Computed values

| formula | symmetry | system | method | remark | result |
|---|---|---|---|---|---|
| F1 In1 Mo1 O4 | C2/m | under uniaxial strain of -3% in the [001] direction | DD-r2SCANH | - | theoretical smallest direct gap 7.493 eV |
| Fe2 Se5 Ta2 Te1 | Pm | - | rev-vdW-DF2 | not the ground state; doubtful: it includes the strain energy of another functional's geometry | energy of mixing from FeTaTe3 and FeTaSe3 in the P21/m structure 14.48 meV/atom |
| Bi1 In1 O4 | P2/c | +3% (001) biaxial strain | r²SCAN | - | energy relative to the unstrained cell 15.99 meV/atom; mean in-plane stress, positive in tension 6.203 GPa |
| As1 Na2 Rb1 | Fm-3m | - | revPBE0 | - | theoretical smallest direct gap 1.703 eV |
| Cs3CuF6 | P-1 | at 4 GPa | r²SCAN | - | lowest optical phonon at the zone centre (negative if imaginary) 41.96 cm⁻¹ |
| Ag1 Cu5 | P-6m2 | - | PET-OMAD-S (machine-learned potential) | - | formation energy 0.09 eV/atom |
| Co2GaAl | P4/mmm | - | GGA-PBEsol | - | elastic constant C13 158.9 GPa; elastic constant C33 278.5 GPa; elastic constant C44 140.2 GPa; Poisson's ratio (Hill average) 0.289; longitudinal speed of sound in a polycrystal 6.466 km/s; transverse speed of sound in a polycrystal 3.522 km/s |
| Li4 Po1 Te1 | P4/mmm | - | DSH | - | theoretical band gap 3.36 eV |